Simulation summary

1. AlCuIrRu (110) surface (P4mm, no. 99), thickness t = 4.0 Å: DFT (LDA) calculated band gap 0.00 eV
2. ordered AlP0.2Sb0.8 (Imm2, no. 44): HSE06@PBE calculated band gap 1.31 eV
3. PdFeP (100) surface (P4/nmm, no. 129), thickness t = 7.2 Å: r2SCAN+rVV10 calculated band gap 0.00 eV
4. InYSe3 (P21/m, no. 11): DFT (r2SCAN) calculated band gap 1.75 eV
5. Ni4Pd3Pt (I4/mmm, no. 139): DFT-PBEsol calculated band gap 0.00 eV
6. Ga5IrZr3 (10-10) surface (P-62m, no. 189), thickness t = 17.2 Å: hybrid DFT (HSE06) calculated band gap 0.00 eV
7. ordered Ga0.2Al0.8P0.8As0.2 (010) surface (Cm, no. 8), thickness t = 7.8 Å: WC calculated band gap 1.26 eV
8. Ba3Ge4 (100) surface (Immm, no. 71), thickness t = 10.6 Å: DFT (r2SCAN) calculated band gap 0.00 eV
9. Sc2PdCu (P4/mmm): r2SCAN+SOC calculated band gap 0.00 eV
10. Gd2CoAl4Ge2 (I4/mmm): PBEsol+DMFT (remark: 4f levels left out) calculated band gap 0.00 eV
11. YCa4Se5 (001) surface (I4/mmm, no. 139), thickness t = 14.6 Å: HISS calculated band gap 0.00 eV
12. PtCoFe (100) surface (I4mm, no. 107), thickness t = 5.3 Å: hybrid DFT (HSE06) calculated band gap 0.00 eV
13. Sn3ZrSe8 (P2/m, no. 10), two-dimensional crystal, 1-layer slab: HISS calculated band gap 1.15 eV
14. GaSc4YN6 (P3m1, no. 156): r2SCAN0 calculated band gap 2.19 eV
15. ErMn2Ge2 (I4/mmm): DFT-PBEsol calculated band gap 0.00 eV
16. SiN2 (001) surface (Pa-3, no. 205), thickness t = 8.9 Å: HSEsol calculated band gap 4.77 eV
17. MoGeO2 (R-3m, no. 166): hybrid DFT (HSE06) calculated band gap 0.00 eV
18. Ta5Nb4Pd (P4/mmm), (101) surface, 12.8 Å film: DFT-PBEsol calculated band gap 0.00 eV
19. Rh4YSm3 (Im-3m, no. 229): hybrid DFT (HSE06) calculated band gap 0.00 eV
20. Ga2MgSr2As4 (C2/m, no. 12): hybrid DFT (HSE06) (remark: doubtful) calculated band gap 0.26 eV
21. SnInY (11-20) surface (P3m1, no. 156), thickness t = 11.4 Å: DFT-PBEsol calculated band gap 0.00 eV
22. YCo2Ga2 (I4/mmm), (100) surface, 4.0 Å film: HSEsol calculated band gap 0.00 eV
23. Sn3InAl2Ir4 (Pm, no. 6): HISS calculated band gap 0.00 eV
24. CuPd4 (Fmmm, no. 69): DFT-PBEsol calculated band gap 0.00 eV